DFT results

| Compound | Case | Method | Remark | Product-state length of the new F-Sn bond [Å] | Product-state length of the new P-O bond [Å] |
|---|---|---|---|---|---|
| (110) face of rutile SnO2 without adsorbates | ligand transfer O* + PF5 → O-PF4* + F*, which hands F to a top Sn atom (originally bonded to 5 O), 1.29 nm² supercell | r²SCAN+rVV10 | sensitive to the slab's thickness | 1.93 | 1.67 |